Calculated properties

a-InGaZnO<sub>4</sub> obtained at a quenching rate of 270 K ps⁻¹, O atom (bonded to 2 In and 2 Zn at 1.97 to 2.19 Å), quenched, defect-free, sample ID 2 by r2SCAN meta-GGA (remark: such values missed their lab check; a learned potential made the glass) → ¹⁷O quadrupole coupling constant (C_Q) -2.43 MHz, quadrupolar asymmetry parameter η<sub>Q</sub> 0.10